r²SCAN run on Mg2PbGeP4 (space group #82), in the Mg2PbGeAs4 lattice finished: lowest optical phonon at the zone centre (negative if imaginary) = 88.14 cm⁻¹
LDA run on TaTi2Ru3 (space group #123) finished: volume = 14.3 Å³/atom
r²SCAN run on ZrCuIn (space group #186) finished: density = 7.852 g/cm³, mean distance to the nearest neighbour = 2.681 Å, lattice constant a = 4.411 Å, lattice constant c = 6.768 Å, mean distance from the Zr site to its 14 nearest neighbours = 3.118 Å
HSE06 run on MgCdSeTe (space group R3m), at 2 GPa finished: calculated smallest direct gap = 1.885 eV